DFT results

| Compound | Symmetry | Theory | Result |
|---|---|---|---|
| ordered Ta0.75Nb0.25Rh | I4/mmm | PET-OMat-S (machine-learned potential) | bulk modulus B 223 GPa |
| SiNH6F | R3m | r2SCAN+D3(BJ) | average volume per atom 9.9 Å³/atom |
| Ba2SrCaTa2O9 | P-3m1 | OFR2 | conduction-band effective mass 0.65 m0 |
| Zr2PdPt3Al2 | P3m1 | HISS | average DOS within approximately ±0.2 eV of the Fermi level 0.392 states/eV per atom |